DFT results

- TiVN2 [No. 123]: SevenNet-l3i5 (machine-learned potential) Voigt–Reuss–Hill shear modulus 84.65 GPa, VRH-averaged elastic modulus E 230.3 GPa, enthalpy of mixing ΔH_mix from the Fm-3m end members TiN and VN 29.74 meV/atom, Poisson's ratio (Voigt–Reuss–Hill average) 0.360, polycrystalline longitudinal sound velocity 8.259 km s⁻¹, v_t (polycrystal) 3.863 km s⁻¹